Simulation summary

[transition-state theory with Eckart tunneling on CCSD(T)//ωB97X-D3(BJ)] ligand redistribution Ti(CH₃)Cl₃(g) + Si₂H₆(g) → TiH(CH₃)Cl₂(g) + SiH₃SiH₂Cl(g) (remark: not checked against measurements; its basis overbinds saddles with such heavy atoms, so the barrier is probably too low): log10 of the high-pressure-limit rate constant (cm³ molecule⁻¹ s⁻¹) at 100 °C = -30.8, log10 of the high-pressure-limit rate constant (cm³ molecule⁻¹ s⁻¹) at 200 °C = -27.4, log10 of the high-pressure-limit rate constant (cm³ molecule⁻¹ s⁻¹) at 300 °C = -25.1, log10 of the high-pressure-limit rate constant (cm³ molecule⁻¹ s⁻¹) at 400 °C = -23.6
[PBEsol ΔSCF on r2SCAN+rVV10 geometries] bare Mo(110) surface, surface Mo atom (bonded to 10 Mo, and to O of the adsorbate; 0.1 Å above the adsorbate-free surface's top heavy atom; one of 2 alike) beside reacted MoOCl4 (split into ClMoO (on Mo) and 3 × Cl (on Mo)), coverage 0.89 × 10¹⁴ cm⁻² (remark: its lab check passed, but had no case like this; other products may be lower): Mo 3d5/2 binding energy (referenced to the Fermi level, calibrated to one measured line) = 227.89 eV, ΔBE(Mo 3d5/2) vs. the substrate peak = -0.01 eV
[r2SCAN+rVV10] amorphous Ta2O5 with 4.7 OH per nm², reaction O-H* + Hf(OtBu)4 → O-Hf(OtBu)3* + tBuOH (Hf(OtBu)4 = tetrakis(tert-butoxo)hafnium), 1.27 nm² cell (remark: this method missed its lab check on barriers; a higher saddle may lie on the way; a lower path may exist; crowded by its periodic images; one patch of a glass that a learned potential made; the slab has a lower form): E_a from the adsorbed state = 0.19 eV, transition-state energy relative to the separated reactants = -2.23 eV
[PBE0-D3(BJ)/SMD//B3LYP-D4] HF₂⁻-induced Si–N scission of Si(NHSiH₃)(OSiH₃)(OH)-NHSiH₃ (SiON cluster model) in water, extra explicit waters: 3, etchant: 1 M, mechanism: associative (remark: this method missed its lab check; ωB97M-V's Si-N barriers are far below those from measured etch rates): free energy of activation ΔG_act (25 °C, max. rise from reactants or any prior minimum) = 50.1 kJ/mol, log10 of the reaction rate per bond in 1/s from the Eyring equation at 25 °C with 1 M etchant = 4.0
[r2SCAN+rVV10] HfO₂ (Pca2₁), -3% biaxial strain relative to the polar phase's (011) plane, lowest-energy orientation for this phase (remark: not checked against measurements): shortest edge length of the pseudo-cubic unit cell = 5.030 Å, intermediate pseudocubic lattice parameter = 5.031 Å, longest pseudocubic lattice parameter = 5.074 Å
[ωB97M-V/SMD//B3LYP-D4] aqueous cleavage of the Ge-Ge bond of Ge(GeH3)(OH)2-GeH3 (a cluster model of germanium) by HF with H3O⁺, extra explicit H2O: 3, etchant: 1 mol/L, preassociated, mechanism: associative (remark: this method missed its lab check; the change with temperature is unreliable; ωB97M-V's barriers for Ge and SiGe are far above those from measured etch rates): ΔG‡(80 °C, largest rise from reactants or any earlier minimum, incl. off-path) = 151.7 kJ/mol, log10 of the per-bond transition state theory rate in s⁻¹ at 80 °C with 1 M preformed etchant complex = -9.6
[transition-state theory on r2SCAN+rVV10] clean TiN(100) surface, methanethiol adsorbed, lateral cell area 1.16 nm², under 10 Pa of gas (remark: not checked against measurements): log10 of the equilibrium site occupancy (fraction of sites) by the intact molecule at 250 °C, neglecting reactions = -4.9
[HSE06 (partly with r2SCAN force constants) + T-matrix and Boltzmann transport] c-BN, point defect Hᵢ, neutral charge state, 1 unpaired electron, defect concentration 1 × 10²⁰ cm⁻³ (remark: the same calculation in r2SCAN missed its lab check; leaves out scattering by the defect's spin or reorientation; from a small supercell, whose images affect the defect strongly): lattice thermal conductivity at 300 K with defect scattering from force-constant changes only (defect mass neglected) = 582 W/m-K